Computed values

* ScPd<sub>6</sub>Sn<sub>2</sub> (10-10) surface (No. 189), 12.9 Å thick: GGA-PBEsol D(E) averaged from about 0.2 eV below to about 0.2 eV above E<sub>F</sub> 0.396 states/eV per atom
* Al<sub>5</sub>P<sub>3</sub>AsSb (No. 160): mTASK calculated band gap 1.04 eV
* La<sub>3</sub>Pd<sub>4</sub>Ge<sub>4</sub> (No. 12), Si<sub>Ge</sub> (5-fold site), substitution level 1/12: HSE06 hybrid DFT D(E) averaged from about 0.4 eV below to about 0.4 eV above E<sub>F</sub> 0.492 states/eV per atom
* BaCu<sub>2</sub>In (No. 166): HSE06 hybrid DFT D(E) averaged from about 0.2 eV below to about 0.2 eV above E<sub>F</sub> 0.491 states/eV per atom, mean Fermi speed 6.110 10⁵ m/s
* FeCuAl (No. 129): GGA-PBEsol E<sub>f</sub> -0.23 eV/atom
* Sr<sub>2</sub>ScZrO<sub>6</sub> (010) surface (No. 14), 8.7 Å thick: HISS D(E) averaged from about 0.2 eV below to about 0.2 eV above E<sub>F</sub> 0.507 states/eV per atom
* Ta<sub>2</sub>Rh<sub>5</sub>Ni (No. 55), Fe<sub>Ni</sub>, substitution level 1/4: r2SCAN+rVV10 ΔE<sub>sub</sub> 0.33 eV
* sodalite-type C4A3, Ti<sub>Al</sub>, substitution level 1/12: GGA-PBEsol (remark: doubtful) net magnetic moment of the simulation cell (spin only) 0.479 μB, largest on-site spin moment 0.413 μB
* Cu<sub>8</sub>Si (100) surface (No. 139), 3.8 Å thick: HSE12 work function φ 3.92 eV
* Cs<sub>3</sub>Rb<sub>2</sub>AuBiSb (No. 160): r2SCAN meta-GGA incompressibility 15 GPa
* CoNi3Cu4 (P4mm), Cd substituting for Cu (site 2 of 3), 1 in 16: vdW-DF-cx D(E) averaged from about 0.4 eV below to about 0.4 eV above E<sub>F</sub> 0.892 states/eV per atom, spin polarization near the Fermi level -54.87 %, net magnetic moment of the simulation cell (spin only) 12.44 μB, largest on-site spin moment 1.590 μB
* LaVO4 (P4/nbm), (100) surface, 5.7 Å film: HSE06 hybrid DFT conduction band minimum below the vacuum level 3.15 eV
* TlGeSbBr6 (P312): N12 (remark: doubtful: it includes the strain energy of another functional's geometry) E<sub>f</sub> -0.66 eV/atom
* WNi<sub>3</sub> (0001) surface (No. 194), 6.3 Å thick: r2SCAN meta-GGA surface energy per unit area 2.44 J/m^2
* Ca<sub>3</sub>Zn (No. 63), neutral V<sub>Ca</sub> (6-fold site), supercell of 24 atoms, under calcium-rich conditions: AM05 (remark: doubtful: it includes the strain energy of another functional's geometry) energy of formation 1.45 eV
* Rh<sub>4</sub>CoGa<sub>5</sub> (110) surface (No. 123), 8.4 Å thick: r2SCAN meta-GGA (remark: doubtful) work function φ 4.81 eV
* Ga4Al2PAs5 (Pm), neutral As vacancy (site 5 of 5), 24-atom cell: GGA-PBEsol (remark: doubtful: the moment doesn't fit the electron count, so bands are partly filled on this k-mesh) calculated highest occupied to lowest unoccupied eigenvalue gap 0.000 eV
* CoGa<sub>2</sub> (010) surface (No. 70), 6.5 Å thick: HSE06 hybrid DFT (remark: doubtful: it includes the strain energy of another functional's geometry) surface energy per unit area 1.47 J/m^2
* HgZn<sub>2</sub>S<sub>3</sub> (11-20) surface (No. 156), 3.9 Å thick: GGA-PBEsol ionization potential (IP) 5.94 eV
* LiAgAlGaS<sub>4</sub> (No. 82): optB88-vdW orientationally averaged effective hole mass (harmonic average) 1.574 mₑ, ΔE<sub>mix</sub> vs. I-4 LiAgAl<sub>2</sub>S<sub>4</sub> and I-4 LiAgGa<sub>2</sub>S<sub>4</sub> 2.447 meV atom⁻¹
* Y2IrSi2 (P4/mbm): HSE06 hybrid DFT (remark: doubtful: it includes the strain energy of another functional's geometry) E<sub>f</sub> -1.08 eV/atom
* Heusler FeCo<sub>2</sub>Ge (No. 225): rev-vdW-DF2 (remark: doubtful) spin polarization near the Fermi level -67.08 %
* MgLaAgSi<sub>2</sub> (100) surface (No. 119), 4.2 Å thick: DFT-LDA (remark: doubtful: it includes the strain energy of another functional's geometry) surface energy per unit area 1.25 J/m^2
* diiron trioxide, (100)-oriented film, approximately 10 Å thick, with V on the outermost Fe sites: GGA-PBEsol D(E) averaged from about 0.2 eV below to about 0.2 eV above E<sub>F</sub> 0.597 states/eV per atom, spin polarization near the Fermi level -85.28 %, largest on-site spin moment 3.389 μB